First-principles data

Fe3 Ir1 (space group Fm-3m), manganese replacing iron (Mn(Fe)) (next to 8 Fe), site fraction 1/24
functional: PBEsol
ΔE_sub: 0.3 eV

Al6 C3 N2 (space group R-3m), manganese replacing aluminum (Mn(Al)) (next to 1 C and 3 N), site fraction 1/24
functional: PET-OMat-S (machine-learned potential)
ΔE_sub: 2.3 eV

potassium niobate (space group Pm), zirconium replacing potassium (Zr(K)), site fraction 1/6
functional: PBEsol
ΔE_sub: -0.2 eV

Cd2 Hg2 S1 Te3 (space group Pmm2), arsenic replacing tellurium (As(Te)) (site 1 of 3), site fraction 1/12
functional: r2SCAN+SOC
remark: doubtful: it includes the strain energy of another functional's geometry
ΔE_sub: 1.1 eV

β-B3Si, bromine replacing boron (Br(B)) (site 4 of 4), site fraction 1/48
functional: optPBE-vdW
remark: doubtful: it includes the strain energy of another functional's geometry
ΔE_sub: 6.7 eV

Ir7 La3 Pd2 (space group C2/m), silver replacing iridium (Ag(Ir)) (6-fold site), site fraction 1/21
functional: MACE-MPA-0 (machine-learned potential)
ΔE_sub: 1.0 eV

Co8 Sc1 Zr3 (space group R3m), lutetium replacing scandium (Lu(Sc)), site fraction 1/4
functional: MS-PBEl
remark: doubtful: it includes the strain energy of another functional's geometry
ΔE_sub: 0.4 eV

Ag4 Al5 (space group P-1), palladium replacing silver (Pd(Ag)) (site 1 of 2), site fraction 1/16
functional: PET-MAD-S 1.6 (machine-learned potential)
ΔE_sub: -1.4 eV